Calculations on Ta(Zr)–La(Zr) in m-ZrO2 (charge +1, spin 1/2, about C1 symmetry, nucleus: Zr with 7 O at 2.01 to 2.38 Å, 2.22 Å from the atom with the most spin) with HSE06 (remark: not checked against measurements; a lower, rearranged state exists) yield a ⁹¹Zr quadrupole coupling constant CQ of 28.8 MHz and an asymmetry of the EFG tensor of 0.75.

With DD-PBE0 on HSE06 geometries, we obtain for Al on Zr's site next to Ti on Hf's site in HfZrO4 (Pc) (polar orthorhombic phase, Hf and Zr in alternate (001) planes, charge -2, spin 1/2, about C1 symmetry, nucleus: Zr with 7 O at 2.05 to 2.23 Å, 3.4 Å from the atom with the most spin) (remark: not checked against measurements) a ⁹¹Zr quadrupole coupling constant CQ of -17.6 MHz.

With DD-PBE0 on HSE06 geometries, we obtain for Zr on Si's site next to interstitial Li in alpha-quartz SiO2 (P3221) (charge 0, spin 1/2, about C2 symmetry, nucleus: Zr with 4 O at 1.95 to 2.08 Å, part of the defect and with the most spin) (remark: not checked against measurements) a ⁹¹Zr quadrupole coupling constant CQ of -59.7 MHz.

With r²SCAN on HSE06 geometries, we obtain for the P(Si) defect in zircon-type ZrSiO4 (charge 0, spin 1/2, about Cs symmetry, nucleus: Zr with 8 O at 2.19 to 2.33 Å, with the most spin) (remark: not checked against measurements; this charge is never the stable one) a ⁹¹Zr quadrupole coupling constant CQ of -45.4 MHz.

Calculations on V(O)–Zr(Hf) in monoclinic HfO2 (charge -1, spin 1/2, on the O site with 4 Hf at a mean 2.20 Å, about C1 symmetry, nucleus: Zr with 6 O at 2.12 to 2.28 Å, part of the defect and with the most spin) with PBEsol on HSE06 geometries (remark: not checked against measurements) yield a ⁹¹Zr quadrupole coupling constant CQ of -22.7 MHz.

With HSE06, we obtain for V(N)–Zr(Al) in wurtzite AlN (P63mc) (charge -1, spin 1/2, about Cs symmetry, nucleus: Zr with 4 N at 2.12 to 2.86 Å, part of the defect and with the most spin) (remark: not checked against measurements) a ⁹¹Zr quadrupole coupling constant CQ of -11.4 MHz and an asymmetry of the EFG tensor of 0.61.